crystal	space group	method	remark	top optical phonon [cm⁻¹]
palladium copper germanide (Pd2CuGe)	Fm-3m, No. 225	SevenNet-l3i5 (machine-learned potential)	without LO-TO splitting	154
AuK5O2Se	P4/mmm, No. 123	DFT (PBEsol)	without LO-TO splitting	607
PdCuAuIn	Pmmm	PET-OMat-S (machine-learned potential)	without LO-TO splitting	178
rubidium magnesium calcium fluoride (Rb2MgCaF6)	Fm-3m, No. 225	r2SCAN meta-GGA	without LO-TO splitting	485
K3Nb2S11	C2/c	DFT (PBEsol)	without LO-TO splitting	517
Al2CoMnPd2Ti2	P-4m2, No. 115	PET-OMat-S (machine-learned potential)	without LO-TO splitting	341
Ag5Au3 intermetallic	P2/m, No. 10	DFT (PBEsol)	without LO-TO splitting	168
Hf2Co2Pt	P4/mbm	PET-OMat-S (machine-learned potential)	without LO-TO splitting	260
Y2Co8SiGe	Immm	PET-OMat-S (machine-learned potential)	without LO-TO splitting	362
scandium platinum boride (Sc2Pt6B)	Fm-3m, No. 225	DFT-LDA	without LO-TO splitting	607
Li2SSe3Ta2	P3m1, No. 156	DFT (PBEsol)	without LO-TO splitting	427
Pt2CuAl4 intermetallic	C2/m, No. 12	DFT (PBEsol)	without LO-TO splitting	360
yttrium gallium aluminum nitride (Y4GaAlN6)	C2/m, No. 12	PET-OMat-S (machine-learned potential)	without LO-TO splitting	595
potassium lithium cadmium sulfide (KLiCdS2)	C2/m, No. 12	SevenNet-0 (machine-learned potential)	without LO-TO splitting	335
As4BeGeMgPb	C2, No. 5	PET-MAD-S 1.6+D3(BJ) (machine-learned potential)	without LO-TO splitting	511
rubidium potassium zinc selenide (RbKZnSe)	F-43m, No. 216	AM05	without LO-TO splitting	121